Calculated properties

W2Ti2Mo4Se15S (P1, No. 1) by r2SCAN+D3(BJ) → N(E) within ~0.4 eV of E_F 0.325 states/eV per atom
KHBr2 (I4/mcm, No. 140) by PET-MAD-S 1.6 (machine-learned potential) → heat of formation -1.24 eV atom⁻¹
HfPdCuGa (F-43m) by r2SCAN+SOC → calculated band gap E_g 0.00 eV
Hf2TaSi2, (100) film, about 14 Å thick (on the ordered crystal's own axes), with Zr for the outermost Hf by DFT-HSE06 → calculated band gap E_g 0.00 eV
TeSe2 (R-3m, No. 166), isolated sheet, 5L by HSE06+D3 → calculated band gap E_g 0.60 eV
Nb4WCr3N4 (Amm2), neutral Nb vacancy (site 2 of 3), 24-atom cell, from the pure elements by DFT-PBEsol → energy of formation 3.32 eV
Cr3Mn3O8 (C2/m, No. 12) by r2SCAN+rVV10 (remark: not the ground state) → calculated largest energy gap near the Fermi level 0.358 eV, calculated HOMO-LUMO gap 0.358 eV
fluorite-type NiSi2, iridium substituting for silicon, substituted fraction x = 1/16 by rev-vdW-DF2 (remark: doubtful: it includes the strain energy of another functional's geometry) → substitution energy 0.29 eV
La3CSb (P6_3/mmc, No. 194) by DFT-HSE06 → calculated band gap E_g 0.00 eV
V2WMo2(10-11) (R-3m, No. 166), 10.8 Å thick film by r2SCAN+rVV10 → E_surf 3.76 J m⁻²
MgCd2O3 (Cc), (010) surface, 5.2 Å film by HISS → ionization potential (IP) 6.93 eV
IrPt(001) (I4_1/amd, No. 141), 11.6 Å thick film by DFT-PBEsol → work function Φ 5.75 eV
Mo2VSe2Te4 (P3m1, No. 156), neutral selenium vacancy defect (site 2 of 2), 36-atom supercell, referenced to the pure elements by rMS-RPBEl (remark: doubtful: it includes the strain energy of another functional's geometry) → energy of formation 1.34 eV
Sc3AsS2 (Immm, No. 71) by DFT (LDA) → N(E) within ~0.4 eV of E_F 0.462 states/eV per atom
Zr6CuAs2(10-10) (P-62m, No. 189), 12.8 Å thick film by DFT-HSE06 (remark: doubtful: it includes the strain energy of another functional's geometry) → E_surf 1.74 J m⁻²
B20 CoSi (P213), Be substituting for Si, 12.5% Be by DFT-HSE06 (remark: doubtful) → calculated HOMO-LUMO gap 0.000 eV, total spin moment per cell 2 μ_B, maximum spin magnetic moment on a single atom 1.219 μ_B